Computed values

Compound  Space group  System  Functional  Remark  Result  experiment
tetragonal CaFeC  #129  -  MACE-MPA-0 (machine-learned potential)  without LO-TO splitting  highest zone-center phonon 510 cm⁻¹  -
Rh3Zn2Sb  P-3m1  -  HSE06 hybrid DFT  -  calculated band gap 0.0 eV  -
hexagonal Au2Ga2Sn  #194  (0001) slab, slab thickness = 12.8 Å  r2SCAN meta-GGA  doubtful  density of states within about 0.2 eV of the Fermi level 0.412 states/eV per atom  -
orthorhombic TiTe  #62  (001) slab, slab thickness = 10.0 Å  DFT (PBEsol)  -  density of states within about 0.2 eV of the Fermi level 1.076 states/eV per atom  -
triclinic RbSbS2  #2  (010) slab, slab thickness = 9.2 Å  DFT (PBEsol)  -  ionization energy 4.9 eV  -
rhombohedral RbSbTe2  #160  (11-20) slab, slab thickness = 6.7 Å  WC  doubtful: it includes the strain energy of another functional's geometry  surface energy 0.4 J/m²  -
zircon LuVO4  -  vanadium-site Cd (Cd_V), 1 of 6 replaced  HSE06 hybrid DFT  -  calculated widest gap near the Fermi level 2.248 eV; calculated gap between filled and empty levels 1.578 eV; net spin moment of the cell 3 μB; largest spin moment on one atom 0.606 μB  undoped LuVO4 (I41/amd): band gap 3.8 eV (single crystal)
monoclinic Y4AsP2Se  #10  Se-site S (S_Se), 1 of 4 replaced  HSE06 hybrid DFT  -  substitution energy -0.3 eV  -
orthorhombic Sc2Zn3In3  #47  Sc-site Nb (Nb_Sc), 12.5% Nb doping  r2SCAN meta-GGA  -  lattice constant a 4.235 Å; lattice constant b 4.258 Å; lattice constant c 8.446 Å; mean distance from the doped site to its 12 nearest neighbours 2.962 Å; change in volume per atom -1.356 %  -
tetragonal YNi4Sb2  #136  -  DFT (PBEsol)  -  density of states within about 0.4 eV of the Fermi level 0.764 states/eV per atom  -
rutile VO2  #136  (110) slab, slab thickness = 9.6 Å  HSE12s  doubtful: this k-mesh is coarse for a metal  work function 6.8 eV  VO2 (P21/c): work function 4.81 eV
monoclinic InAl3Ga2Te3Se3  #8  -  r2SCAN+D3(BJ)  -  density 4.545 g/cm³; mean distance to the nearest neighbour 2.515 Å; lattice constant a 17.29 Å; lattice constant b 3.975 Å; lattice constant c 10.54 Å; β of the conventional cell 105.5 °  -